DFT results

## Mn-for-Ni substitution at the Σ5 (310)[001] STGB of fluorite NiSi2, area per solute atom of 0.92 nm²
RPBE results
remark: not checked against measurements
solute binding energy at the most stable site relative to a substitutional site in bulk NiSi2, negative if bound: 0.35 eV